DFT results

bare W(110) surface, ordered monolayer of the thiol C12H23F3S (R-SH → RS* + ½ H2, R = 12,12,12-trifluorododecyl), molecular coverage 3.54 nm⁻², 1 per periodic cell by optB88-vdW on rev-vdW-DF2 geometries (remark: not checked against measurements; noisy by about 0.05 eV) -> Φ_bare 5.06 eV
amorphous Si₃N₄ film surface with NH₂ and NH site densities of 4.3 and 4.3 nm⁻², respectively, reaction N-[C2H6ClSi]* + MoCl5 → N-MoCl4* + [C2H6ClSi]Cl at a full inhibitor layer of dichlorodimethylsilane (bound by SiMe2Cl2 + H* → SiC2H6Cl* + HCl; 2.6 per nm²), surface cell area 1.16 nm², p = 10 Pa by transition-state theory on r2SCAN+rVV10 (remark: not checked against measurements; from a constrained structure, not a true saddle; its edge-sharing tetrahedra may be unusually reactive; its electronic state is in doubt; one patch of a glass that a learned potential made; the slab has a lower form; with estimated vibrations) -> log10 of the prefactor of the reaction from the adsorbed state in s⁻¹ at 400 °C 10.7, log10 of the rate constant from the adsorbed state in s⁻¹ at 400 °C -16.2
amorphous InGaZnO₄ quenched at 270 K/ps, O atom (bonded to 3 In; 3.48 Å from the defect) at an O vacancy (charge +2; the missing O was bonded to 3 In and 1 Ga; nearest metals In at 2.0 Å, In at 2.2 Å, Ga at 2.8 Å, In at 2.8 Å and In at 3.5 Å) by HSE06 on r2SCAN geometries (remark: such values missed their lab check; a learned potential made the glass; the structure isn't a minimum in HSE06; includes a lasting rearrangement of the glass) -> ¹⁷O NMR quadrupolar coupling parameter C_Q 4.20 MHz
Al adatom on free-standing monolayer 2H-WSe₂ by rev-vdW-DF2 (remark: not checked against measurements) -> binding energy of the free neutral atom to the sheet (positive if bound) 1.10 eV
H/Si(100)-(2×1) at one H per dimer atom, reaction Si-H* + HfCp(NMe2)3 → Si-Hf(C5H5)(NMe2)2* + HNMe2 (HfCp(NMe2)3 = (cyclopentadienyl)tris(dimethylamido)hafnium), surface cell area 1.18 nm², p = 10 Pa by transition-state theory on optB88-vdW//r2SCAN+rVV10 (remark: r2SCAN+rVV10 missed its lab check on sticking probabilities) -> Arrhenius activation energy E_a with the adsorbed state as initial state, T = 250 °C 0.66 eV, log10 of the rate constant from the adsorbed state in s⁻¹ at 250 °C 6.5, lg(k_rev/s⁻¹), T = 250 °C 12.5, log10 γ (γ = reaction probability per collision) at 250 °C -5.1
a regular Hf-O bond near the interface of amorphous HfO2 on amorphous In2O3, 1.5 Å into the amorphous HfO2 from interface 2, total charge 0, reaction: Hf-O + H2O → Hf-OH + H-O by r2SCAN + transition-state theory with a kT/h prefactor (remark: one path at one site in one model; the bonds that change differ from those named; not checked against measurements) -> common logarithm of the forward rate coefficient in s⁻¹, with zero-point correction, at 125 °C 3.1, common logarithm of the forward rate coefficient in s⁻¹, with zero-point correction, at 400 °C 7.3, common logarithm of the zero-point-corrected back-reaction rate in s⁻¹ at 125 °C 8.8, common logarithm of the zero-point-corrected back-reaction rate in s⁻¹ at 400 °C 10.7
aqueous [BaCl(H2O)7]⁺, distorted dodecahedral, singlet by ωB97M-V/SMD//B3LYP-D4 with no outer waters -> Ba–Cl Wiberg bond index 0.05, Wiberg bond index between barium and the aqua ligand 0.04
Si_Hf at the 180° domain wall on (010) in polar orthorhombic HfO₂ (space group Pca2_1), with the tetragonal pattern reversed and the polar layers in register, which is locally Pbca, at +1% biaxial strain across the polar axis, charge 0, defect at (0, 0, 0) of the non-polar parent's cell, one defect per 53 Å² of wall by r2SCAN+rVV10 -> shortest silicon bond at the most stable domain-wall position 1.73 Å, q_Bader(Si) at the most stable domain-wall site 3.29 e, shortest bond length of Si in the energetically favoured domain 1.72 Å, AIM charge of Si (Bader partitioning) in the domain of lowest energy 3.29 e
loss of one Br atom from adsorbed AlHBr to the Mo(110) surface, leaving AlH* and Br* by harmonic transition-state theory on optB88-vdW//rev-vdW-DF2 (remark: the same calculation in rev-vdW-DF2 missed its lab check on barriers; a bond is so stretched that an adsorbate may be little more than its pieces; no saddle, as the path falls straight to the products) -> log10 k_fwd (s⁻¹) at 200 °C 12.7, log10 k_fwd (s⁻¹) at 300 °C 12.7, log10 k_fwd (s⁻¹) at 400 °C 12.7
rutile germanium dioxide, Cu atom occupying a Ge lattice site (CuGe), charge -1, spin 1, about D2h symmetry, nucleus: O with 2 Ge at 1.84 Å and 1 Cu at 1.96 Å, 1.96 Å from the atom with the most spin, mean of 2 alike by r2SCAN on HSE06 geometries -> ¹⁷O NQCC 8.30 MHz, N↑ − N↓ in the atom's Voronoi cell 0.116 electrons
polar orthorhombic (Pca21) ZrO2 with Ge on 3.12% of the cation sites and Ti on 3.12% of the cation sites, stress-free, one quasi-random Zr30GeTiO64 cell by r²SCAN (remark: not checked against measurements) -> cell length a 5.305 Å, cell parameter b 5.055 Å, c-axis lattice parameter 5.083 Å
gas-phase dissociation InHEt2 → InEt2 + H by CCSD(T)//ωB97X-D3(BJ) (remark: not checked against measurements) -> bond dissociation energy (BDE) at 0 K 2.99 eV
diamond (carbon), Ag in an interstitial position (Agᵢ) by DD-RSH-CAM -> distance between Ag and its nearest neighbor C in the +1 charge state 1.76 Å, distance between Ag and its nearest neighbor C in the 0 charge state 1.81 Å, distance between Ag and its nearest neighbor C in the -1 charge state 1.80 Å
2×1 reconstruction of the clean Si(001) surface, reaction BH3(g) → BH2* + H* (dissociative adsorption; BH2 goes to the C atom and H to the Si atom) at the two atoms of one dimer (bare Si and bare C), cell cross-section 2.36 nm² parallel to the surface by r2SCAN+rVV10 -> zero-point vibrational energy (ZPVE) correction to the reaction energy of the product relative to the separated reactants 0.10 eV
C54 titanium disilicide (space group Fddd), lattice parameters a < b < c by r2SCAN + Boltzmann transport with electron-phonon scattering (remark: this method missed its lab check on Hall coefficients for a constant mean free path) -> ordinary Hall coefficient R_0 at 295 K in a weak field parallel to a (negative for electron-like carriers) 0.275 ×10⁻¹⁰ m³/C, ordinary Hall effect (OHE) coefficient in a weak b-axis magnetic field at 295 K (negative for electrons) -1.13 ×10⁻¹⁰ m³/C, normal Hall coefficient at 295 K in a weak magnetic field parallel to c (negative for n-type conduction) -0.350 ×10⁻¹⁰ m³/C, directional mean of the ordinary Hall coefficient for ω_cτ ≪ 1 at 295 K (R_H < 0 for electrons) -0.402 ×10⁻¹⁰ m³/C, 295 K Hall mobility calculated from directional means (phonon scattering only) 3.7 cm² V⁻¹ s⁻¹
two-atom system of uncharged Ca and Rb in free space, lowest-lying electronic state obtained by scalar-relativistic r2SCAN -> ε_HOMO(R = 0.6 Å) -2.67 eV, ε_HOMO(R = 0.7 Å) -2.66 eV, ε_HOMO(R = 0.8 Å) -2.47 eV, ε_HOMO(R = 0.9 Å) -3.01 eV, ε_HOMO(R = 1 Å) -3.80 eV, ε_HOMO(R = 1.1 Å) -3.28 eV
tetragonal P42/nmc HfO₂ with Ti substituting 6.25% of the cations, σ = 0, single SQS configuration, Hf₃₀Ti₂O₆₄ by HSE (remark: not checked against measurements; the tetragonal cell is distorted, and is tetragonal only on average) -> pseudocubic lattice parameter, shortest axis 5.057 Å, middle pseudocubic lattice parameter 5.059 Å, longest pseudocubic lattice constant 5.202 Å
gas-phase electron-impact dissociative ionization TaCl₃ + e⁻ → Cl⁺ + TaCl₂ + 2e⁻ by r2SCAN-D4//ωB97X-D3(BJ) (remark: not checked against measurements; a ground state's spin is unsure) -> thermochemical threshold E_th(0 K) 17.94 eV
clean Si(001)-2×1, reaction SiH3CH3(g) → SiH2CH3* + H* (dissociative adsorption; SiH2CH3 goes to the Si atom and H to the Ga atom) at the two atoms of one dimer (bare Si and bare Ga), 2.36 nm² cell by r2SCAN+rVV10 (remark: this method missed its lab check on barriers; a lower path may exist) -> energy barrier measured from the adsorbed state 0.68 eV, E_TS − E(separated reactants) 0.14 eV, energy barrier of the reverse step 1.50 eV, ΔE‡_overall, largest rise from any state to a subsequent one 0.68 eV
(101)-oriented α-cristobalite SiO₂ with a single-silanol surface concentration of 4.9 × 10¹⁴ cm⁻², surface O atom (bonded to H and Si, and to Al of the adsorbate; donating an H bond to O; 0.1 Å below the adsorbate-free surface's top heavy atom) beside intact adsorbed AlCl3, adsorbed at an areal density of 0.61/nm² by PBEsol ΔSCF on r2SCAN+rVV10 geometries (remark: its lab check passed, but had no case like this) -> O 1s core-electron binding energy (CEBE) from the adsorbate-free substrate's vacuum level on a scale anchored to one measured line 539.88 eV, XPS chemical shift of O 1s from the substrate component 1.94 eV
AlH₂(OH)(g) dissociating to AlH₂(g) and OH(g) by ωB97M-V//ωB97X-D3(BJ) (remark: not checked against measurements) -> bond dissociation energy (BDE) at 0 K 5.59 eV
amorphous oxide of In and Zn in the atomic ratio 1:3, O atom (bonded to 4 Zn; 3.64 Å from the defect) at interstitial H (charge -1; as a hydroxyl; nearest metals Zn at 2.2 Å, Zn at 2.4 Å, Zn at 2.4 Å, In at 2.6 Å and Zn at 2.7 Å) by HSE06 on r2SCAN geometries (remark: such values missed their lab check; a learned potential made the glass; it may ionize in a larger cell; metals trap two of the electrons, and in HSE06 such forms are almost never as stable as charge +1; includes a lasting rearrangement of the glass) -> ¹⁷O NMR quadrupolar coupling parameter C_Q -1.84 MHz
O₃ adsorbate on dimerized Si₀.₅Ge₀.₅(100), 2×1 reconstruction, every dimer atom carrying exactly one Cl, molecularly adsorbed at 0.82 per nm² by HSE06-D3//r2SCAN+rVV10 (remark: not checked against measurements; one random arrangement of the alloy; at best metastable, as a reacted form is lower in r2SCAN+rVV10; a bond of the surface opens) -> E_ads (negative for stable adsorption) -1.38 eV
N at the coincidence interface of Rh(111) with bcc Ta(110), one solute atom per 0.75 nm², matched at 6:5 surface cells, rotated by 19.5°, Ta strained by -0.4% and -2.4% by RPBE (remark: not checked against measurements; an idealized interface, with no sites tried inside the Ta) -> minimum segregation energy over all sites, relative to an interstitial site in bulk Rh (negative if bound) -3.28 eV